Computed values

## orthorhombic ZnCu2SiS4
r²SCANh results
computed band gap: 2.53 eV
measured: band gap 3.04 eV (orthorhombic, wurtzite-derived)

## HgAg2GeTe2S2 in C2
hybrid DFT (HSE06) results
computed band gap: 0.74 eV

## HfNaCsTe3 in C2/c
DD-RSH-CAM with spin-orbit coupling results
computed band gap: 2.24 eV

## double perovskite SmBa2SbO6, start: r²SCAN
GW (G0W0@r²SCAN) results
remark: 4f levels left out
computed band gap: 6.45 eV

## Y4GeSe3 in I4/mmm
DFT (r2SCAN) results
computed band gap: 0.00 eV

## Bi3SbSe6 in R3m
hybrid DFT (HSE06) results
computed band gap: 0.68 eV

## Tm2Sr3Ge3O12 in Ia-3d
DFT (r2SCAN) results
remark: 4f levels left out
computed band gap: 3.92 eV

## LiTaO2 in P63/mmc
DFT (r2SCAN) results
computed band gap: 2.13 eV

## CuGdO2 in R-3m
hybrid DFT (HSE06) results
computed band gap: 3.89 eV

## Al6Zn3La2 in P-62m
DFT (r2SCAN) results
computed band gap: 0.00 eV

## MgP2 in Pna21
DFT (r2SCAN) results
computed band gap: 1.55 eV

## MoPr2B2O9 in P-1
hybrid DFT (HSE06) results
remark: 4f levels left out
computed band gap: 4.63 eV